Calculated properties

1. Ba3B2N4 (barium nitridoborate) in P212121, No. 19: r²SCAN average vibrational frequency of the barium atoms 92 cm⁻¹, average vibrational frequency of the boron atoms 783 cm⁻¹, average vibrational frequency of the nitrogen atoms 448 cm⁻¹
2. DyMoO4Cl in C2/m, No. 12: r²SCAN average vibrational frequency of the dysprosium atoms 126 cm⁻¹, average vibrational frequency of the molybdenum atoms 305 cm⁻¹, average vibrational frequency of the oxygen atoms 432 cm⁻¹, average vibrational frequency of the chlorine atoms 166 cm⁻¹
3. Gd3MoO7 in P212121, No. 19: r2SCAN+U average vibrational frequency of the gadolinium atoms 132 cm⁻¹, average vibrational frequency of the molybdenum atoms 263 cm⁻¹, average vibrational frequency of the oxygen atoms 404 cm⁻¹
4. TiS in P63/mmc: r²SCAN average vibrational frequency of the titanium atoms 217 cm⁻¹, average vibrational frequency of the sulfur atoms 302 cm⁻¹
5. MgZnCoF6 in P-31c: r2SCAN+U average vibrational frequency of the magnesium atoms 322 cm⁻¹, average vibrational frequency of the zinc atoms 191 cm⁻¹, average vibrational frequency of the cobalt atoms 221 cm⁻¹, average vibrational frequency of the fluorine atoms 302 cm⁻¹
6. CoTiTeO6 in P-31c, No. 163: r2SCAN+U average vibrational frequency of the cobalt atoms 168 cm⁻¹, average vibrational frequency of the titanium atoms 308 cm⁻¹, average vibrational frequency of the tellurium atoms 247 cm⁻¹, average vibrational frequency of the oxygen atoms 471 cm⁻¹
7. quadruple perovskite LaCu3Ru4O12: r²SCAN average vibrational frequency of the lanthanum atoms 128 cm⁻¹, average vibrational frequency of the copper atoms 228 cm⁻¹, average vibrational frequency of the ruthenium atoms 233 cm⁻¹, average vibrational frequency of the oxygen atoms 424 cm⁻¹
8. Cd2OSe in Pnma, No. 62: r²SCAN average phonon frequency 176 cm⁻¹, Debye temperature from the first moment of the phonon density of states 338 K, largest phonon DOS gap 95 cm⁻¹, ZPVE 32.7 meV per atom, specific heat at constant volume at 298 K 0.286 J g⁻¹ K⁻¹